monoclinic SnPtS₂Te₂ in Pm, No. 6, neutral Sn on the S site (Sn_S) (next to 1 Pt and 2 Sn), 24-site supercell, all Δμ = 0 relative to the elemental phases by r2SCAN+rVV10+SOC (remark: doubtful: it includes the strain energy of another functional's geometry) => defect formation energy 1.1 eV
monoclinic Sc₈Ni₆InSn in P2/m, No. 10 by DFT (r2SCAN) => crystallographic density Dx 5.682 g/cc, mean nearest-neighbour distance 2.702 Å, cell angle beta (conventional cell) 109.6 deg, mean In–neighbor distance (14 nearest neighbors) 3.036 Å, mean Sn–neighbor distance (14 nearest neighbors) 3.044 Å
Hf4MoPd3 in P4/mmm by DFT-PBEsol => DOS near EF (about ±0.4 eV) 0.849 states/eV per atom
tetragonal MgZn₂Al₂ in I4/mmm, No. 139 by DFT-PBEsol => DOS near EF (about ±0.2 eV) 0.278 states/eV per atom
orthorhombic Ca₄Mn₅CuNi₂As₈ in Fmm2, No. 42 by PBEsol+DMFT => largest local d moment surviving at long times in the paramagnet 3.614 μ_B, largest equal-time local magnetic moment of any d shell 3.736 μ_B
triclinic CaGe₂O₅, Hf on the Ca site (Hf_Ca), 1 out of 4 by DFT (r2SCAN) (remark: doubtful: two programs disagree under PBEsol) => ΔE_sub 1.7 eV
Ba3SnN in Pm-3m, Ge substituting for Sn, 1 in 8 by hybrid DFT (HSE06) => ΔE_sub 0.7 eV
tetragonal SrAuBi₂ in P4/nmm, No. 129, (100) face, 9.5 Å thick film by MACE-MPA-0 (machine-learned potential) => E_surf 0.4 J/m^2
tetragonal HfVGe in P4/nmm, No. 129 by rev-vdW-DF2 => DOS near EF (about ±0.2 eV) 0.420 states/eV per atom
MoTlOI4 in C2, sheet, 1 layer by DFT (r2SCAN) (remark: not the ground state) => maximum spin magnetic moment on a single atom 0.480 μ_B
hexagonal Zr₅CuSb₃ in P6₃/mcm, No. 193, neutral Sb on the Cu site (Sb_Cu), 36-site supercell, all Δμ = 0 relative to the elemental phases by r2SCAN+D3(BJ)+SOC (remark: doubtful: it includes the strain energy of another functional's geometry) => defect formation energy -0.8 eV
BaPb₃, (0001)-oriented slab, roughly 14 angstroms thick by DFT-PBEsol => a-axis lattice constant 7.275 Å, mean nearest-neighbour distance 3.367 Å, distance between the outermost atomic planes 11.16 Å
Ag2CuZn3 in Cmmm, (010) surface, 6.3 Å film by WC => work function 4.3 eV
hexagonal TaIrAl in P6̄2m, No. 189, Ni on the Ir site (Ni_Ir) (next to 6 Al, 2 Ir and 3 Ta), 1 out of 9 by DFT-PBEsol => DOS near EF (about ±0.4 eV) 0.480 states/eV per atom
orthorhombic YCuHf₂N₄ in Cmcm, No. 63 by PET-OMAD-S (machine-learned potential) => Hill shear modulus 129.2 GPa, E_Hill 322.0 GPa, Γ-point frequency of the computational cell's topmost phonon branch 729.6 cm^-1, ν_VRH 0.246, isotropic aggregate VP 6.188 km s⁻¹, vt (polycrystal) 3.589 km s⁻¹
tetragonal HfFe₄Ge₂ in P4₂/mnm, No. 136 by hybrid DFT (HSE06) (remark: doubtful: it includes the strain energy of another functional's geometry) => heat of formation -0.2 eV atom⁻¹
tetragonal LaHf₂Pd₉ in P4/mmm, No. 123, Au on the Pd site (Au_Pd) (site 1 of 4), 1 out of 18 by PET-OMAD-S (machine-learned potential) => ΔE_sub 0.6 eV
orthorhombic Sc₄Sb₃Te in Cmmm, No. 65, neutral B interstitial (Bᵢ), 32-site supercell, all Δμ = 0 relative to the elemental phases by TM (remark: doubtful: it includes the strain energy of another functional's geometry) => defect formation energy 2.2 eV
rhombohedral Mg₈Ag₆Sn in R3̄, No. 148 by DFT-PBEsol => heat of formation -0.1 eV atom⁻¹
tetragonal SrMg₆Sn₂ in P4/mmm, No. 123, Bi on the Sn site (Bi_Sn), 1 out of 8 by DFT (r2SCAN) => ΔE_sub -0.1 eV
NbSn2S6 in P-31m, sheet, 2 layers by r2SCAN+D3(BJ) => mean nearest-neighbour distance 2.467 Å, distance between the outermost atomic planes 8.720 Å, average spacing between neighboring layers 5.868 Å
cubic Ta₃Mo in Fm3̄m, No. 225 by TPSS => DOS near EF (about ±0.4 eV) 1.108 states/eV per atom
tetragonal ordered Ta₀.₇₅Nb₀.₂₅Sn₂ in P422, No. 89 by hybrid DFT (HSE06) => heat of formation 0.0 eV atom⁻¹
monoclinic Mg₂BN₂Br in C2/c, No. 15 by DFT-PBEsol => atomic volume 15 A^3/atom